Simulation summary

LiCo(PO4)F (#2)
functional: r2SCAN+U
energy of formation: -2.2 eV/atom

PbHfCl6 (#84)
functional: r2SCAN+rVV10
energy of formation: -1.9 eV/atom

Zn3Ga2Te4 (#25)
functional: r2SCAN+rVV10
energy of formation: -0.4 eV/atom

ScSb3Te6 (#166)
functional: r2SCAN+D4
energy of formation: -0.4 eV/atom

CsAgTe (#194)
functional: r2SCAN+rVV10
energy of formation: -0.8 eV/atom

Zn2SiS2 (Imm2)
functional: r2SCAN
energy of formation: -0.7 eV/atom

Li5GeP3 (#44)
functional: r2SCAN
energy of formation: -0.6 eV/atom

YAlSeS2 (Pnma)
functional: r2SCAN+rVV10
energy of formation: -1.7 eV/atom

Cu2O (Cmce)
functional: r2SCAN+U
energy of formation: -0.5 eV/atom
measured: Cu2O (cubic, Pn-3m): formation enthalpy = -166.7 kJ/mol (298 K)

MgGe2Si2Se2 (#166)
functional: HSE06+D3
energy of formation: -0.5 eV/atom

beryllium silicate (Be2SiO4) (#122)
functional: r2SCAN
energy of formation: -2.9 eV/atom
measured: Be2SiO4 (trigonal, R-3): formation enthalpy = -2146 kJ/mol (298 K)

K5CaNi6O12 (#1)
functional: r2SCAN+U
energy of formation: -1.4 eV/atom